Computed values

formula & space group & theory & remark & ΔH$_{mix}$ relative to SrAu$_{2}$SnSe$_{4}$ (I222) and SrAu$_{2}$SnS$_{4}$ (I222) [meV atom⁻¹] \\
\hline
SrAu2SnSeS3 & P1 & r2SCANh & doubtful: it includes the strain energy of another functional's geometry & 0.259 \\
SrAu$_{2}$SnSe$_{3}$S & P1, triclinic & DFT-HSE06 & doubtful: it includes the strain energy of another functional's geometry & -3.090 \\